Calculated properties

1. triclinic ScHf$_{3}$N$_{5}$ (space group P$\bar{1}$): r²SCAN formation energy from the elements -1.92 eV per atom
2. (1 1 0) tetragonal Mn$_{2}$BeSi$_{3}$ surface (space group P4mm), spin-unpolarized: r²SCAN vacuum work function 4.44 eV
3. monoclinic CoSnSi$_{2}$ (space group P2/c): r²SCAN formation energy from the elements -0.23 eV per atom
4. (3 1 $\bar{1}$) monoclinic B$_{4}$C surface (space group Cm): r²SCAN (remark: may be polar) surface formation energy 3.23 J m⁻²
5. orthorhombic ZnCr$_{2}$ZrSe$_{6}$ (space group Imma): r²SCAN+rVV10 density ρ 5.48 g/cm³, energy above the lowest-energy combination of other phases 33 meV/atom, cohesive energy per atom 4.18 eV per atom
6. tetragonal Ag$_{18}$Au$_{4}$Cd$_{16}$Zn$_{11}$S$_{10}$ (space group P$\bar{4}$m2): HSE06 calculated E$_{gap}$ 0.00 eV
7. FeSeF7 (space group P-3m1): r²SCAN+U+rVV10 (remark: the magnetic order is undecided) largest site-resolved magnetic moment 4.01 μ_B, μ_0M_s 0.15 T, energy gain of the FM state over the most stable alternative spin configuration -61 meV per magnetic atom
8. trigonal Cu$_{2}$ZnGe$_{2}$ (space group P3m1): r²SCAN formation energy from the elements -0.03 eV per atom